Computed values

Task: estimate the r2SCAN+rVV10 result for the WB(110)–In(101) interface.
Answer: ideal work of separation 1.86 J m-2, work of adhesion (capped at twice the metal surface energy) 1.03 J m-2, contact angle θ 0 deg and separation between the metal and substrate slabs 2.05 Å

Q: What does r2SCAN+rVV10 give for tetragonal AgGaS2(110)/tetragonal AgAlS2(110), fit 2?
A: The work of separation W_sep is 1.30 J m-2, the minimum atom–atom separation across the interface is 2.25 Å and the interfacial dipole step Δ_dip is -0.06 eV.